[DFT-HSE06] GaCu3Mg2 (#194): near-Fermi-level density of states (DOS, window half-width ≈ 0.4 eV) = 0.227 states/eV per atom
[DFT-r2SCAN] Sn3Ge7Si2 (#5), neutral germanium vacancy (site 3 of 6), simulation box of 36 atoms: mean outward relaxation of the nearest neighbours around the defect = -0.204 Å, maximum atomic displacement in the host lattice = 0.410 Å